{"formula": "Cs₂Au₃Sb₄", "sg": "Fmmm, No. 69", "xc": "r2SCAN+rVV10", "states at Fermi level with spin-orbit coupling [per eV per atom]": 0.28}
{"formula": "Zr₅Al₂Sn", "sg": "I4/mcm, No. 140", "xc": "DFT-r2SCAN", "states at Fermi level with spin-orbit coupling [per eV per atom]": 0.73}
{"formula": "Zr₂Au₃Al₂", "sg": "C2/m, No. 12", "xc": "DFT-r2SCAN", "states at Fermi level with spin-orbit coupling [per eV per atom]": 0.37}
{"formula": "TaPd5", "sg": "C2/m", "xc": "DFT-r2SCAN", "states at Fermi level with spin-orbit coupling [per eV per atom]": 0.68}
{"formula": "Sr2Pt4InSb3", "sg": "P-4m2", "xc": "DFT-r2SCAN", "states at Fermi level with spin-orbit coupling [per eV per atom]": 0.48}
{"formula": "La₂Au₃ZnSn₄", "sg": "P4̄m2, No. 115", "xc": "DFT-r2SCAN", "states at Fermi level with spin-orbit coupling [per eV per atom]": 0.27}
{"formula": "LaMg₂GaSn", "sg": "I4mm, No. 107", "xc": "DFT-r2SCAN", "states at Fermi level with spin-orbit coupling [per eV per atom]": 0.59}
{"formula": "Hf3Pd4Sb4", "sg": "Pm", "xc": "DFT-r2SCAN", "states at Fermi level with spin-orbit coupling [per eV per atom]": 0.13}
{"formula": "HfCo₆Zn₆", "sg": "Immm, No. 71", "xc": "DFT-r2SCAN", "states at Fermi level with spin-orbit coupling [per eV per atom]": 0.43, "cohesive energy with spin-orbit coupling [eV/atom]": 3.38}
{"formula": "Mg₆NiBi₂", "sg": "P6̄2m, No. 189", "xc": "DFT-r2SCAN", "states at Fermi level with spin-orbit coupling [per eV per atom]": 0.15}
{"formula": "Ti₃Nb₃Sb₂", "sg": "R32, No. 155", "xc": "DFT-r2SCAN", "states at Fermi level with spin-orbit coupling [per eV per atom]": 1.17}
{"formula": "Ni₅Pt₆Ge", "sg": "Immm, No. 71", "xc": "DFT-r2SCAN", "states at Fermi level with spin-orbit coupling [per eV per atom]": 0.93}
{"formula": "Cu₃Au₈Zn₂", "sg": "Cmmm, No. 65", "xc": "DFT-r2SCAN", "states at Fermi level with spin-orbit coupling [per eV per atom]": 0.25}
{"formula": "Am₃N₂", "sg": "P3̄m1, No. 164", "xc": "r2SCAN+rVV10", "states at Fermi level with spin-orbit coupling [per eV per atom]": 0.90}
{"formula": "BaMg₆Bi₄", "sg": "I4/mmm, No. 139", "xc": "r2SCAN+rVV10", "states at Fermi level with spin-orbit coupling [per eV per atom]": 0.43}
{"formula": "HgSnBi₂", "sg": "Pmmn, No. 59", "xc": "r2SCAN+rVV10", "states at Fermi level with spin-orbit coupling [per eV per atom]": 0.44}
{"formula": "ThPtPb", "sg": "F-43m", "xc": "DFT-r2SCAN", "states at Fermi level with spin-orbit coupling [per eV per atom]": 0.007}
{"formula": "TmPtIn", "sg": "P6̄2m, No. 189", "xc": "DFT-r2SCAN", "states at Fermi level with spin-orbit coupling [per eV per atom]": 0.67}
{"formula": "Cu₃Au₁₃", "sg": "Amm2, No. 38", "xc": "DFT-r2SCAN", "states at Fermi level with spin-orbit coupling [per eV per atom]": 0.28}
{"formula": "U₂MnCo₃Si₄", "sg": "P4̄m2, No. 115", "xc": "DFT-r2SCAN", "states at Fermi level with spin-orbit coupling [per eV per atom]": 0.70}
{"formula": "Ca₃PtSn₅", "sg": "P6̄2m, No. 189", "xc": "DFT-r2SCAN", "states at Fermi level with spin-orbit coupling [per eV per atom]": 0.37}
{"formula": "Ta₃Rh₄In", "sg": "Pmma, No. 51", "xc": "DFT-r2SCAN", "states at Fermi level with spin-orbit coupling [per eV per atom]": 0.64}
{"formula": "Sr2IrPt3As4", "sg": "P-4m2", "xc": "DFT-r2SCAN", "states at Fermi level with spin-orbit coupling [per eV per atom]": 0.61}
{"formula": "Y₂Pt₃Ga₉", "sg": "C2/c, No. 15", "xc": "DFT-r2SCAN", "states at Fermi level with spin-orbit coupling [per eV per atom]": 0.44}